Q: What does TPSS give for an isolated sheet of GaSBr?
A: The ionisation energy is 6.34 eV.

Q: What does LDA give for the (110) surface of AgI in Fm-3m (10.6 Å film)?
A: The ionisation energy is 5.04 eV.